* InGaZnO4 (amorphous), O atom (bonded to 1 In, 1 Ga and 1 Zn at 1.80 to 2.07 Å), defect-free, quenched sample 8: DFT (r2SCAN) (remark: such values missed their lab check; a learned potential made the glass) quadrupole coupling C_Q of ¹⁷O 5.46 MHz, field-gradient asymmetry η 0.08